Calculated properties

Zn2PI (space group P-6m2), at 0.5 GPa by rVV10 → volume per atom 22.0 Å^3/atom